{"compound": "In₃Ag₂Au", "space_group": "Amm2", "method": "LDA", "lattice constant a [Å]": 4.406, "lattice constant b [Å]": 3.277, "lattice constant c [Å]": 16.08, "density [g/cm³]": 10.83, "mean distance to the nearest neighbour [Å]": 2.849, "shortest distance from Au to its first shell of neighbours [Å]": 2.839}